Computed values

Task: estimate the r2SCAN + harmonic transition-state theory result for a Si dangling bond (backed by three Si, a model of the Pb1 centre) near the interface of SiO2 on Si(001) (0.6 Å into the Si from interface 2, total charge 0, reaction: Si-H + HF → Si-F + H2) (remark: one path at one site in one model; only H's modes are counted; no tunnelling; not checked against measurements).
Answer: forward-rate isotope ratio, H over D, at T = 125 °C 3.4 and forward-rate isotope ratio, H over D, at T = 400 °C 2.3

Q: What does r2SCAN + harmonic transition-state theory give for a C DB (C3≡C•, central C on a top-layer Si site) near the SiO2/4H-SiC interface (polar faces, model 4) (0.9 Å into the 4H-SiC from interface 1, the Si face, (0001), of 4H-SiC against SiO2, total charge 0, reaction: C-H + H′2 → C-H′ + HH′) (remark: one path at one site in one model; only H's modes are counted; no tunnelling; the same calculation in HSE06 missed its lab check)?
A: The forward-rate isotope ratio, H over D, at T = 125 °C is 4.0, the forward-rate isotope ratio, H over D, at T = 400 °C is 2.5, the k_r,H/k_r,D at 125 °C is 4.0 and the k_r,H/k_r,D at 400 °C is 2.5.

Q: What does r2SCAN + harmonic transition-state theory give for a dangling bond on a Si atom back-bonded to two Si atoms and one Ge atom near the interface of nitrided SiO2 with Si0.75Ge0.25(110) pseudomorphically strained to Si (0.9 Å into the Si0.75Ge0.25 from interface 2, total charge 0, reaction: Si• + H2 → Si-H + H) (remark: one path at one site in one model; the released atom ends up bonded, not free; only H's modes are counted; no tunnelling; the same calculation in HSE06 missed its lab check)?
A: The forward-rate isotope ratio, H over D, at T = 125 °C is 3.9, the forward-rate isotope ratio, H over D, at T = 400 °C is 2.7, the k_r,H/k_r,D at 125 °C is 4.1 and the k_r,H/k_r,D at 400 °C is 2.3.